Formula & Space group & System & Method & Remark & Highest zone-center phonon [cm-1] \\
\hline
ZrZn$_2$Ga & Fm-3m & - & HSE & without LO-TO splitting & 189 \\
Cd$_2$SiGePAs$_3$ & P1 & - & r²SCAN & without LO-TO splitting & 439 \\
SrMgCu$_2$Zn$_2$ & P-3m1 & constrained to the SrMgAu$_2$Zn$_2$ lattice & PET-OMat-S (machine-learned potential) & without LO-TO splitting & 203 \\
HfTiMnCo & P4mm & - & r²SCAN & without LO-TO splitting & 319 \\